Simulation summary

formula  symmetry  case  functional  surface energy [J/m2]
InAl4PSb4  I-4  (100) surface, 14.4 Å film  PET-OMAD-S (machine-learned potential)  0.89
ZrRuIn  Cmcm  (010) surface, 11.8 Å film  PET-OMat-S (machine-learned potential)  0.62